First-principles data

Compound; Space group; measured; Functional; Result
tetragonal Cs2CuCoS2Cl; I-4m2; -; r2SCAN meta-GGA; "density 4.52 g/cm³; cohesive energy per atom 3.64 eV/atom"
tetragonal MoClF2; I41/amd; -; r2SCAN+U; density 2.98 g/cm³
tetragonal TlBiOF2; P4/nmm; -; r2SCAN meta-GGA; "density 8.03 g/cm³; cohesive energy per atom 3.67 eV/atom"
cubic ordered Cs0.5Li0.5Pb; Fd-3m; -; DFT (PBE); "density 5.65 g/cm³; E_hull (compound itself excluded from the hull) 35 meV/atom; cohesive energy per atom 2.29 eV/atom; N(E_F) 0.16 per eV per atom"
tetragonal KCu2As4; I4/mmm; -; r2SCAN meta-GGA; "density 4.96 g/cm³; E_hull (compound itself excluded from the hull) 47 meV/atom; cohesive energy per atom 3.06 eV/atom; N(E_F) 0.19 per eV per atom"
tetragonal BaSi2S5; I-42d; -; r2SCAN meta-GGA; "density 2.90 g/cm³; E_hull (compound itself excluded from the hull) -28 meV/atom; cohesive energy per atom 4.55 eV/atom"
KAuS2; P4/mbm; -; DFT (PBEsol); density 5.14 g/cm³
BaAuP; P63/mmc; -; HSE06 hybrid DFT; "density 7.89 g/cm³; E_hull (compound itself excluded from the hull) -82 meV/atom"
hexagonal Na6BeO4; P63mc; -; r2SCAN meta-GGA; "density 2.75 g/cm³; E_hull (compound itself excluded from the hull) 26 meV/atom; cohesive energy per atom 3.63 eV/atom"
LiCo2O4; Imma; -; r2SCAN+U; "density 4.86 g/cm³; E_hull (compound itself excluded from the hull) 156 meV/atom"
FeVO4; I-4; FeVO4 (P-1): density 3.6 g/cm³; r2SCAN+U; "density 2.17 g/cm³; E_hull (compound itself excluded from the hull) 56 meV/atom"
Mg5Ni2O8; Immm; -; r2SCAN+U; "density 4.23 g/cm³; E_hull (compound itself excluded from the hull) -5 meV/atom"